YbOBr in P4/nmm by PBEsol -> f-electron excitation energy to the unoccupied bands in the Hubbard-I approximation 7.9 eV
SnIn$_{2}$Tm in P4/mmm by PBEsol -> f-electron excitation energy to the unoccupied bands in the Hubbard-I approximation 5.4 eV
ZnEu$_{2}$Na$_{2}$O$_{5}$ in P3m1 by PBEsol -> f-electron excitation energy to the unoccupied bands in the Hubbard-I approximation 7.4 eV
EuBa$_{2}$AsO$_{6}$ in Fm$\bar{3}$m by PBEsol -> f-electron excitation energy to the unoccupied bands in the Hubbard-I approximation 8.1 eV
PbFCl-type EuOCl in P4/nmm by PBEsol -> f-electron excitation energy to the unoccupied bands in the Hubbard-I approximation 8.5 eV
Ag$_{2}$MgGd in Fm$\bar{3}$m by PBEsol -> f-electron excitation energy to the unoccupied bands in the Hubbard-I approximation 7.8 eV
Ac$_{3}$EuO$_{4}$S$_{2}$ in P3m1 by PBEsol -> f-electron excitation energy to the unoccupied bands in the Hubbard-I approximation 8.1 eV
Al$_{4}$Mo$_{2}$Sm in I4/mmm by PBEsol -> f-electron excitation energy to the unoccupied bands in the Hubbard-I approximation 4.8 eV